Task: estimate the PET-MAD-S 1.6 (machine-learned potential) result for ZrCu5P (P4/mmm) (remark: without LO-TO splitting).
Answer: highest-frequency Γ mode without LO–TO splitting 297 cm^-1

Task: estimate the AM05 result for TiAl5 (P6322).
Answer: magnetization M 0.00 Bohr magnetons per atom

Measurements on BeTe (zinc blende, F-43m) at ambient pressure find a smallest direct gap of 4.1 eV (300 K, optical reflection).
Q: What does HSE06 give for BeTe (P42/mnm) (under 2 GPa)?
A: The calculated lowest direct bandgap is 2.864 eV.

Q: What does MACE-MPA-0 (machine-learned potential) give for GaO (Imm2)?
A: The mean atomic volume is 15.9 Å3/atom.

Task: estimate the PBEsol result for NaRbK2OI2 (I4mm).
Answer: bulk elastic modulus 15 GPa

Q: What does r²SCAN give for Cs3Bi3Te2SSe3 (Cm)?
A: The enthalpy of formation is -0.83 eV per atom.

Task: estimate the AM05 result for Pt9Al2Ga (P-3m1).
Answer: mean atomic volume 14.5 Å3/atom

Task: estimate the PET-OMAD-S (machine-learned potential) result for Al2NP (Pmn21).
Answer: bulk elastic modulus 117 GPa

Task: estimate the PBEsol result for Sc4AgZn (P4/mmm).
Answer: enthalpy of formation -0.19 eV per atom

Q: What does LDA give for BSe (P-3m1)?
A: The mean atomic volume is 16.3 Å3/atom.

Q: What does r²SCAN give for PdCu3 (Cmcm)?
A: The ρ(300 K) is 3.3 μΩ cm.

Q: What does vdW-DF2 give for ordered RbNa0.5Li0.5ZnSe2 (C222)?
A: The electron effective mass m* is 0.17 m0.

Q: What does r²SCAN give for BeZnSeTe (P3m1) (under 1.5 GPa)?
A: The mean atomic volume is 22.2 Å3/atom.

Task: estimate the HSE06 result for Ir2PdGe3 (P4/mmm) (remark: doubtful: it includes the strain energy of another functional's geometry).
Answer: enthalpy of formation -0.13 eV per atom

Task: estimate the r²SCAN result for CuAuBi3 (P21/m).
Answer: mean atomic volume 25.7 Å3/atom

Q: What does PBEsol give for ordered AlAs0.5Sb0.5 (I-42d) (+2.4% (001) biaxial strain)?
A: The strain-induced change in total energy is 7.971 meV/atom and the average in-plane normal stress (+ tensile, − compressive) is 2.025 GPa.